Computed values

According to HSE06, AsBa6H6Mg6P5 [P31m, trigonal] has a volume per atom of 21.3 Å³/atom.
At the r2SCAN level, the (11-20) surface of BaYZn2Ge2 [P-3m1] (4.2 Å film) shows an E_vac − EF of 3.21 eV.
At the HSE06 level, the (100) surface of Pb4SnSSe4 [I4/m] (4.8 Å film) shows a theoretical bandgap of 0.80 eV.
According to SevenNet-l3i5 (machine-learned potential), substitutional Sb on the Pb site (site 2 of 3) in Pb6STe5 [P-3m1, trigonal] (substituted fraction x = 1/24) has a substitution energy of 0.79 eV.
At the r²SCAN-L level, substitutional Nb on the Ta site (site 5 of 5) in C2N3Ta5 [Cm, monoclinic] (substituted fraction x = 1/15) (remark: doubtful: it includes the strain energy of another functional's geometry) shows a substitution energy of -0.01 eV.
At the r2SCAN level, the (11-20) facet of F6InMnV [P312, trigonal] (thickness t = 11.0 Å) shows a largest local magnetic moment (spin contribution) of 4.411 μ_B.
At the DD-RSH-CAM level, Ba3O9SrTa2 [P-3m1, trigonal] shows a theoretical bandgap of 6.01 eV.
At the r²SCAN+SOC level, the (110) surface of ScZrPtPd [F-43m] (4.6 Å film) shows an E_vac − EF of 3.65 eV.
According to r2SCAN, the (10-11) surface of La2CuAl6Si4 [R-3m] (10.8 Å film) has a surface formation energy of 1.19 J m⁻².
According to PBEsol, a neutral Ag vacancy (site 1 of 2) in Ag2AlCuSe4 [I-4, tetragonal] (32-atom simulation cell, with respect to the elemental phases) has a ΔEf of 1.12 eV.
At the HISS+SOC level, the (11-20) facet of MgSe3TeZn3 [R3m, rhombohedral] (thickness t = 4.1 Å) shows a theoretical bandgap of 3.75 eV.
According to r²SCAN+rVV10, C6CrTa5 [P-1, triclinic] has a near-Fermi-level density of states (DOS, window half-width ≈ 0.4 eV) of 0.296 states/eV per atom, a spin polarization P close to the Fermi level of 10.52 % and a largest local magnetic moment (spin contribution) of 2.341 μ_B.
According to PBEsol, the (010) facet of Hf2Se3 [P2_1/m, monoclinic] (thickness t = 5.5 Å) has a near-Fermi-level density of states (DOS, window half-width ≈ 0.2 eV) of 0.536 states/eV per atom.
According to r2SCAN, a neutral S vacancy in a sheet of FGaS (calculated in a cell of 48 atoms) (remark: doubtful) has an E_vac − E_CBM of 4.33 eV.
According to r2SCAN, a (100)-oriented film of CuRh2W (approximately 8 Å in thickness, {110}-oriented in the parent tetragonal frame, cobalt in place of the outermost copper) has a near-Fermi-level density of states (DOS, window half-width ≈ 0.2 eV) of 0.952 states/eV per atom, a spin polarization P close to the Fermi level of -2.36 % and a largest local magnetic moment (spin contribution) of 1.950 μ_B.
According to rVV10, a neutral Se vacancy (site 1 of 3) in Ge4SSe3 [P2_1/m, monoclinic] (32-atom simulation cell, with respect to the elemental phases) has a ΔEf of 2.21 eV.